Calculated properties

r2SCAN run on ThSb2 in P4/nmm finished: lowest zone-center optical phonon frequency (negative if imaginary) = 48.22 cm⁻¹
rev-vdW-DF2 run on SiC in P-6m2, +1% uniaxial strain along [1-100] finished: lowest zone-center optical phonon frequency (negative if imaginary) = 62.86 cm⁻¹
PBEsol run on α-GeTe in R3m, +1.2% uniaxial strain along [0001] finished: lowest zone-center optical phonon frequency (negative if imaginary) = 86.13 cm⁻¹
LDA run on ordered Cd0.5Zn0.5S0.5Se0.5 in P3m1 finished: lowest zone-center optical phonon frequency (negative if imaginary) = 45.25 cm⁻¹
PBE run on Rb2PtC2 in P-3m1, keeping the K2PtC2 lattice finished: lowest zone-center optical phonon frequency (negative if imaginary) = 43.74 cm⁻¹
r2SCAN run on Cd2SbVAs4 in Pmm2 finished: lowest zone-center optical phonon frequency (negative if imaginary) = 41.25 cm⁻¹
PBEsol run on Li3Ag in Fm-3m, ε_biax = +2.4% in the (001) plane finished: lowest zone-center optical phonon frequency (negative if imaginary) = 168.6 cm⁻¹
EAM (force field) run on Pt2Co3Ni3 in P4mm finished: lowest zone-center optical phonon frequency (negative if imaginary) = 91.63 cm⁻¹
PET-MAD-S 1.6 (machine-learned potential) run on YSc2Al2N5 in R-3m finished: lowest zone-center optical phonon frequency (negative if imaginary) = 104.3 cm⁻¹
PBE run on ScTaH2 in Pmmm finished: lowest zone-center optical phonon frequency (negative if imaginary) = 139.8 cm⁻¹
SevenNet-l3i5 (machine-learned potential) run on LaTiAl2O6 in P4/mmm finished: lowest zone-center optical phonon frequency (negative if imaginary) = -334.6 cm⁻¹
PET-OMAD-S (machine-learned potential) run on ordered Si0.5Ge0.5 in P3m1, ε_biax = +0.8% in the (0001) plane finished: lowest zone-center optical phonon frequency (negative if imaginary) = 54.04 cm⁻¹